Compound  Space group  Method  Result
CaRh6Ge4  P-6m2  DFT (r2SCAN)  electrons per atom (filled shells, Rh 4d) 8.4; band centre from the Fermi level (filled shells, Rh 4d) -2.53 eV; electrons per atom (filled shells, Ge 4s) 1.4; band centre from the Fermi level (filled shells, Ge 4s) -9.33 eV; electrons per atom (filled shells, Ge 4p) 2.7; band centre from the Fermi level (filled shells, Ge 4p) -3.94 eV
PdAu2Sn2  C2/c  DFT (r2SCAN)  electrons per atom (filled shells, Sn 5p) 2.5; band centre from the Fermi level (filled shells, Sn 5p) -3.71 eV
C11H11ClN2O  P21  r²SCAN+rVV10  electrons per atom (filled shells, N 2p) 3.8; band centre from the valence band top (filled shells, N 2p) -5.63 eV; electrons per atom (filled shells, Cl 3p) 5.1; band centre from the valence band top (filled shells, Cl 3p) -3.80 eV
Pd7InBi2As2  C2/m  DFT (r2SCAN)  electrons per atom (filled shells, Pd 4d) 9.3; band centre from the Fermi level (filled shells, Pd 4d) -3.14 eV; electrons per atom (filled shells, In 5s) 1.2; band centre from the Fermi level (filled shells, In 5s) -5.94 eV; electrons per atom (filled shells, In 5p) 2.0; band centre from the Fermi level (filled shells, In 5p) -3.68 eV